Calculated properties

When the gas-phase reaction [Sc(vinyl)3]2 → 2 Sc(vinyl)3 is calculated with a collision-limit estimate on ωB97M-V//PBE0-D3(BJ) (remark: not checked against measurements), the log10 of an upper bound on the high-pressure rate constant in s⁻¹ (200 °C) is 2.3, the log10 of an upper bound on the high-pressure rate constant in s⁻¹ (300 °C) is 5.4 and the log10 of an upper bound on the high-pressure rate constant in s⁻¹ (400 °C) is 7.6.

When an O atom (bonded to 2 Ga and 1 Zn; to 2 Ga and 2 Zn without the defect; 3.10 Å from the defect) at an O vacancy (charge 0; the missing O was bonded to 1 In, 1 Ga and 2 Zn; nearest metals Ga at 1.7 Å, Zn at 1.9 Å, Zn at 2.0 Å, In at 2.9 Å and Ga at 3.2 Å) in amorphous In-Ga-Zn oxide (In:Ga:Zn = 4:2:3) is calculated with HSE06 on r2SCAN geometries (remark: such values missed their lab check; a learned potential made the glass), the quadrupole coupling C_Q of ¹⁷O is 2.30 MHz.

We ran r2SCAN with HSE06 band edges on Mo replacing Al in ordered Sc₀.₁₂₅Al₀.₈₇₅N (space group Cm) (chemically ordered alloy, 2a site, 4 N neighbors, mean bond length 1.91 Å) and found that its highest stable charge is 3 e.

We ran HSE on t-phase (P42/nmc) HfO₂ with Si dopants on 6.25% of cation sites filling adjacent cation planes in turn, planes normal to c in the polar phase (Hf₃₀Si₂O₆₄ periodic cell, no epitaxial constraint, relaxed lattice) (remark: not checked against measurements; the tetragonal cell is distorted, and is tetragonal only on average; the cell is held, and may deform if free) and found that its mean optical permittivity is 4.35.

When the (023) twin boundary in C54 TiSi2 (with a the shortest axis and c the longest) is calculated with r²SCAN (remark: not checked against measurements), the grain boundary energy is 1.582 J/m² and the excess volume per area is 0.25 Å.

We ran r²SCAN on Hg on Zr's site in monoclinic ZrO2 (space group P21/c) (net spin 1 μB at charge -3 and 0 μB at charge -4) (remark: one charge is never the lowest (negative U); it has rearranged away from the named sites; the host also self-traps holes; such barriers missed their lab check, and real ones can be far lower) and found that its classical capture barrier from the configuration-coordinate curves (hole capture at charge -4) is 1.08 eV and its Marcus capture barrier (hole capture at charge -4) is 0.52 eV.

We ran HSE06-D3(BJ)//r2SCAN+rVV10 on the reaction SiCl2* → SiCl* + Cl* (decomposition of an adsorbed fragment; the group's Cl moves to a surface Si atom that is bonded to its site) bridging neighbouring atoms of two dimers in one row (Si and Si) on (001)-(2×1) surface of Si, clean away from the reaction site (2.36 nm² surface cell) (remark: r2SCAN+rVV10 missed its lab check on barriers; a state with two lone dangling bonds may have a lower, spin-polarized form; the saddle covers only part of the step) and found that its activation barrier is 0.58 eV and its reverse barrier is 0.84 eV.

We ran RPBE//rev-vdW-DF2 on the (100) surface of Al1 Ir1 (space group Pm3̄m) (outer planes as cut: Ir/Al/Ir/Al at depths of 0.0/1.5/3.0/4.5 Å) (remark: not checked against measurements) and found that its surface energy (at mid-range chemical potentials) is 3.02 J/m2.

We ran ωB97X-D3(BJ) on gaseous VBr⁺ (quartet, cation of: vanadium monobromide) and found that its Hirshfeld charge on the V atom is 1.01 e, its Hirshfeld charge on the Br atom is -0.01 e, its Hirshfeld spin population on the V atom is 2.98 and its Hirshfeld spin population on the Br atom is 0.02.

We ran harmonic transition-state theory on optB88-vdW//rev-vdW-DF2 on the reaction CHCC* → CHC* + C* on Al/Sc-terminated Al3Sc(111) (remark: the same calculation in rev-vdW-DF2 missed its lab check on barriers; an adsorbed atom has sunk below the surface; a much lower path may exist) and found that its log10 of the backward rate constant in s⁻¹ (300 °C, per site at unit coverages) is 2.6.

We ran vdW-DF2 on SiHMe3 adsorbed on bare RuAl(110) (1.00 intact molecules per nm²) (remark: the same calculation in r2SCAN+rVV10 missed its lab check; at best metastable, as a reacted form is lower in r2SCAN+rVV10) and found that its adsorption energy (negative if bound) is -0.43 eV.

When diamond-structure Si (Fd-3m) in which As replaces 1.56% of the atoms (N_As = 7.7×10²⁰ cm⁻³) (periodically repeated neutral dopants, lattice constants fixed at the undoped r2SCAN values, no SOC) is calculated with LAK on r2SCAN geometries (remark: not checked against measurements), the dopant scattering potential for electrons (rms matrix element times cell volume, between states 0.58 Å⁻¹ apart and 0.04 eV from the band edge) is 25 eV Å³.

We ran r2SCAN-D4//ωB97X-D3(BJ) on GaHFCl → GaHCl + F (gas phase) (remark: not checked against measurements) and found that its bond dissociation energy at 0 K is 5.37 eV.

We ran transition-state theory on rev-vdW-DF2//r2SCAN+rVV10 on tetrakis(dimethylamido)hafnium adsorbed on a full inhibitor layer of pivalic acid (bound by tBuCOOH → C5H9O2* + ½ H2; 3.8 per nm²), less one molecule per cell, on bare Ru(0001) (1.57 nm² cell) (remark: not checked against measurements; with estimated vibrations) and found that its Arrhenius activation energy of molecular desorption (250 °C) is 0.72 eV, its log10 of the rate constant of molecular desorption in s⁻¹ (150 °C) is 10.4 and its log10 of the rate constant of molecular desorption in s⁻¹ (250 °C) is 12.1.

We ran r2SCAN+rVV10 on the etch step *WCl5 + *Cl → WCl6(g) (the W is an adatom, and takes Cl from the terrace) on W(110) with its terrace covered by 5.3 Cl per nm² (1.13 nm² surface cell) (remark: not checked against measurements; a higher saddle may lie on the way) and found that its activation barrier (from the start of the path) is 2.91 eV, its reverse barrier (from the adsorbed products) is 0.05 eV and its overall barrier (largest rise from any state to a later one, desorption included) is 6.41 eV.

When a surface Ga atom (bonded to 3 As, and to Cl of the adsorbate; 0.2 Å below the adsorbate-free surface's top heavy atom) beside reacted SiCl4 (split into Cl3Si (on As) and Cl (on Ga)) on clean GaAs(110) (adsorbed at a surface density of 0.74 × 10¹⁴ per cm²) is calculated with r2SCAN ΔSCF on r2SCAN+rVV10 geometries (remark: its lab check passed, but had no case like this; other products may be lower), the core-level Ga 2p3/2 binding-energy shift (relative to the substrate's own line) is 0.18 eV, the initial-state part of the Ga 2p3/2 shift (relative to the substrate's own line) is -0.19 eV and the final-state (screening) part of the Ga 2p3/2 shift (relative to the substrate's own line) is 0.37 eV.